Simulation summary

We ran r²SCAN+rVV10 on the reaction HfCl4 → HfCl3* + Cl* at a full inhibitor layer of dichlorodimethylsilane (bound by SiMe2Cl2 + H* → SiC2H6Cl* + HCl; 3.3 per nm²) on amorphous HfO₂ surface with an OH density of 6.7 nm⁻² (1.19 nm² cell) (remark: an unconfirmed saddle; one patch of a glass that a learned potential made) and found that its Bader charge of the reacting O atom at the transition state is -1.37 e and its Bader charge of the reacting Cl atom at the transition state is -0.67 e. When the reaction [C2H3O2]* + RuCpEt(CO)2 → [C2H3O2]Ru(C5H5)Et(CO)* + CO (RuCpEt(CO)2 = dicarbonyl(cyclopentadienyl)(ethyl)ruthenium) at a full inhibitor layer of acetic acid (bound by AcOH + OH* → C2H3O2* + H2O; 3.4 per nm²), less one molecule per cell, on amorphous SiO₂ surface with an OH density of 4.1 nm⁻² (1.45 nm² cell) is calculated with r²SCAN+rVV10 (remark: an unconfirmed saddle; one patch of a glass that a learned potential made; the slab has a lower form), the Bader charge of the reacting O atom at the transition state is -1.20 e, the Bader charge of the reacting Ru atom at the transition state is 0.93 e and the Bader charge of the reacting C atom at the transition state is 0.97 e.